Simulation summary

r2SCAN gives a (110) slab of MgZrPtPd intermetallic (F-43m) (9.2 Å film) (remark: doubtful) a near-Fermi-level density of states (DOS, window half-width ≈ 0.2 eV) of 0.609 states/eV per atom. M08-SO predicts that Zn6Cd2SeTe7 (Pmm2) (remark: doubtful) has an imaginary refractive index (589 nm) of 0.000 and an imaginary refractive index (193 nm) of 1.866. r2SCAN gives N_C^× in Hf2ZrC2N (P-3m1) (24-atom cell) a near-Fermi-level density of states (DOS, window half-width ≈ 0.4 eV) of 0.180 states/eV per atom. HSE06 gives Pb2CdSeTe2(110) (C2/m) (8.3 Å film) a theoretical Eg of 1.8 eV. r2SCAN gives Cr_V in VPt9Pd2 intermetallic (P4/mmm) (1 in 4) (remark: doubtful) a net spin magnetisation per cell of 4.533 μ_B. PBEsol predicts that Ga_Ge in Ti2MoGe2Si4 (C222) (1 in 8) has a near-Fermi-level density of states (DOS, window half-width ≈ 0.4 eV) of 0.329 states/eV per atom. r²SCAN+rVV10 predicts that a nanosheet of PtSe2Br2 (C2/m) (2 layers) has a CBM depth below vacuum of 5.3 eV. HSE06 gives Mn_Ti in TiGaAl intermetallic (I41/amd) (1 in 8) a near-Fermi-level density of states (DOS, window half-width ≈ 0.4 eV) of 0.312 states/eV per atom, a spin polarisation in the vicinity of the Fermi level of -0.24 %, a net spin magnetisation per cell of 3.716 μ_B and a maximum local spin moment of 4.003 μ_B.